Simulation summary

ordered Sc0.75In0.25N [No. 139] was studied in AM05 (remark: doubtful: it includes the strain energy of another functional's geometry), where its energy per atom referenced to the C2/m-ordered phase with 46% unlike pairs equals 9.247 meV atom⁻¹.